According to r²SCAN with spin–orbit coupling + Boltzmann transport with a constant mean free path, SrCu₂Sn₂ (No. 12) (r2SCAN-relaxed structure, b < c < a) (remark: not checked against measurements) has a transverse orbital magnetoresistance Δρ/ρ at Bλ = 100 T nm (averaged over three axes) of 1.1 %, a transverse orbital magnetoresistance Δρ/ρ at Bλ = 1000 T nm (averaged over three axes) of 35 %, a longitudinal orbital magnetoresistance Δρ/ρ at Bℓ = 100 T nm, averaged over three axes of 0.44 % and a longitudinal orbital magnetoresistance Δρ/ρ at Bℓ = 1000 T nm, averaged over three axes of 14 %.